Calculated properties

When the reaction AlHCl2* → AlCl2* + H* on Al/Ir-terminated IrAl(110) is calculated with optB88-vdW//rev-vdW-DF2 (remark: the same calculation in rev-vdW-DF2 missed its lab check; a bond is so stretched that an adsorbate may be little more than its pieces), the activation energy (Ea) relative to the adsorbed reactant state is 0.21 eV.
We ran rev-vdW-DF2 on the dissociation step *CH3CC → *CH3C + *C on the (0001) facet of Ru (remark: this method missed its lab check) and found that its activation energy (Ea) relative to the adsorbed reactant state is 0.95 eV.
We ran rev-vdW-DF2 on the reaction CHCC* → CH* + C2* on Al/Rh-terminated RhAl(110) (remark: this method missed its lab check) and found that its activation energy (Ea) relative to the adsorbed reactant state is 1.34 eV.
We ran r2SCAN+rVV10//rev-vdW-DF2 on Cu(111): SiH3OC(CH3)(CHC(CH3)(O))* -> SiH2OC(CH3)(CHC(CH3)(O))* + H* (remark: the same calculation in rev-vdW-DF2 missed its lab check; a lower, chelated state may have been missed; it probably has a faster way to split; the top lies below the separated reactants or products) and found that its activation energy (Ea) relative to the adsorbed reactant state is -0.03 eV.
We ran r2SCAN+rVV10//rev-vdW-DF2 on the bond-breaking step that turns adsorbed CH3CH(CH3)NCHCNCH(CH3)CH3 into adsorbed CH3CH(CH3)NCCHNC(CH3)CH3 plus hydrogen adatom on Co/Si-terminated CoSi(100) (remark: the same calculation in rev-vdW-DF2 missed its lab check; the slab's lower magnetic state isn't used) and found that its activation energy (Ea) relative to the adsorbed reactant state is 0.88 eV.
When C2H2(a) → CHC(a) + H(a) on the Al-terminated (110) face of Al3Ta is calculated with r2SCAN+rVV10//rev-vdW-DF2 (remark: the same calculation in rev-vdW-DF2 missed its lab check), the activation energy (Ea) relative to the adsorbed reactant state is 1.29 eV and the ETS − E(gas-phase reactant) is -0.59 eV.
We ran r2SCAN+rVV10//rev-vdW-DF2 on the reaction Ta(N(CH3)2)5(NH2)* → Ta(N(CH3)2)4(NH2)* + N(CH3)2* on N-terminated ε-TaN(10-11) (remark: the same calculation in rev-vdW-DF2 missed its lab check) and found that its activation energy (Ea) relative to the adsorbed reactant state is 0.24 eV.
When the reaction Ti(N(CH3)2)(Cp)* → Ti(Cp)* + N(CH3)2* on Si-terminated TiSi(210) (axes b < c < a) is calculated with r2SCAN+rVV10//rev-vdW-DF2 (remark: the same calculation in rev-vdW-DF2 missed its lab check), the activation energy (Ea) relative to the adsorbed reactant state is 1.09 eV.
We ran optB88-vdW//rev-vdW-DF2 on the reaction Ti(CH3NCH2)(N(CH3)2)* → Ti(N(CH3)2)* + CH3NCH2* on Al-terminated γ-TiAl(110) (remark: the same calculation in rev-vdW-DF2 missed its lab check) and found that its activation energy (Ea) relative to the adsorbed reactant state is 1.69 eV.
We ran RPBE//rev-vdW-DF2 on the reaction CoCp(CO)* → Co(CO)* + (Cp)* on Co(0001) (remark: the saddle has no imaginary mode on a rigid slab; the barrier may be far too high, as the path may not begin at the reactant's lowest pose) and found that its activation energy (Ea) relative to the adsorbed reactant state is 1.32 eV.
When the reaction Mo(acac)2* → Mo(acac)* + acac* on Mo(110) (acac: acetylacetonate) is calculated with r2SCAN+rVV10//rev-vdW-DF2 (remark: the same calculation in rev-vdW-DF2 missed its lab check; only an estimate, as no saddle converged), the activation energy (Ea) relative to the adsorbed reactant state is 1.99 eV.
When the reaction Al(iPr-amd)(C2H5)2* → Al(iPr-amd)(C2H5)* + C2H5* on Al-terminated θ-CuAl2(001) (iPr-amd: N,N'-diisopropylacetamidinate) is calculated with optB88-vdW//rev-vdW-DF2 (remark: the same calculation in rev-vdW-DF2 missed its lab check), the activation energy (Ea) relative to the adsorbed reactant state is 0.76 eV and the ETS − E(gas-phase reactant) is -0.43 eV.
When the formation of AlH* and N(CH3)3* from AlH(N(CH3)3)* on the (111)-oriented Ni surface is calculated with r2SCAN+rVV10//rev-vdW-DF2 (remark: the same calculation in rev-vdW-DF2 missed its lab check; only an estimate, as no saddle converged; further bonds break past the saddle), the activation energy (Ea) relative to the adsorbed reactant state is 1.25 eV.
We ran r2SCAN+rVV10//rev-vdW-DF2 on the elementary step *SiClF3 → *SiClF2 + *F on the Si/Ti-terminated (131) facet of TiSi2 (C54 structure, a < b < c) (remark: the same calculation in rev-vdW-DF2 missed its lab check; DFT didn't follow the whole path) and found that its activation energy (Ea) relative to the adsorbed reactant state is 0.26 eV and its ETS − E(gas-phase reactant) is -0.46 eV.
When the reaction CH3CNHCH2* → CH3CNCH2* + H* on Ni/Si-terminated NiSi(111) is calculated with optB88-vdW//rev-vdW-DF2 (remark: the same calculation in rev-vdW-DF2 missed its lab check), the activation energy (Ea) relative to the adsorbed reactant state is 1.12 eV.
When CH3CH(CH3)NCCH2(a) → CH3C(CH3)NCCH2(a) + H(a) on the Si-terminated (111) face of CoSi2 is calculated with rev-vdW-DF2 (remark: this method missed its lab check), the activation energy (Ea) relative to the adsorbed reactant state is 1.16 eV and the ETS − E(gas-phase reactant) is -1.29 eV.
When the reaction CHNH2* → CHNH* + H* on Al/Ni-terminated NiAl(110) is calculated with optB88-vdW//rev-vdW-DF2 (remark: the same calculation in rev-vdW-DF2 missed its lab check), the activation energy (Ea) relative to the adsorbed reactant state is 1.04 eV.
When the reaction Rh(PF3)* → Rh* + PF3* on Si-terminated MnP-type RhSi(011) (axes b < a < c) is calculated with r2SCAN+rVV10//rev-vdW-DF2 (remark: the same calculation in rev-vdW-DF2 missed its lab check), the activation energy (Ea) relative to the adsorbed reactant state is 1.59 eV.
We ran r2SCAN+rVV10//rev-vdW-DF2 on CH3C(CH)(CH3)N(ads) → CH3C(CH)CH3(ads) + N(ads) on hexagonal MoSi2(10-11) (Si termination) (remark: the same calculation in rev-vdW-DF2 missed its lab check) and found that its activation energy (Ea) relative to the adsorbed reactant state is 1.02 eV.
When the reaction CHNH2* → CHNH* + H* on Si-terminated ZrSi2(021) (axes c < a < b) is calculated with r2SCAN+rVV10//rev-vdW-DF2 (remark: the same calculation in rev-vdW-DF2 missed its lab check), the activation energy (Ea) relative to the adsorbed reactant state is 0.89 eV.
When the reaction MoONCl3* → MoONCl2* + Cl* on Mo/N-terminated β-Mo2N(001) is calculated with RPBE//rev-vdW-DF2, the activation energy (Ea) relative to the adsorbed reactant state is 0.33 eV.
When the reaction IrCp(CO)* → Ir(CO)* + (Cp)* on Ir(111) is calculated with optB88-vdW//rev-vdW-DF2 (remark: the same calculation in rev-vdW-DF2 missed its lab check), the activation energy (Ea) relative to the adsorbed reactant state is 0.60 eV.
When the elementary step RuCl(CO)3* → Ru(CO)3* + Cl* on the Ru/Si-terminated (110) surface of RuSi in the CsCl structure type is calculated with optB88-vdW//rev-vdW-DF2 (remark: the same calculation in rev-vdW-DF2 missed its lab check), the activation energy (Ea) relative to the adsorbed reactant state is 0.58 eV.
We ran r2SCAN+rVV10//rev-vdW-DF2 on the reaction SiH2I* → SiHI* + H* on Si-terminated NiSi2(111) (remark: the same calculation in rev-vdW-DF2 missed its lab check) and found that its activation energy (Ea) relative to the adsorbed reactant state is 0.76 eV.